Simulation summary

compound	space group	system	method	result
SrMg<sub>2</sub>Ir<sub>2</sub>	-	(100) slab, with a thickness of about 11 Å, orientation given in the ordered crystal's own axes	DFT-PBEsol	length of lattice vector a 4.369 Å; b-axis length 10.93 Å; avg. NN distance r<sub>NN</sub> 2.636 Å; vertical distance between the top and bottom atoms 8.910 Å
Ba<sub>3</sub>Ag<sub>5</sub>	Cmcm	-	DFT-PBEsol	length of lattice vector a 4.846 Å; b-axis length 11.60 Å; cell length c 16.34 Å; volumetric mass density 6.880 g/cc; avg. NN distance r<sub>NN</sub> 3.021 Å; minimum interatomic distance 2.824 Å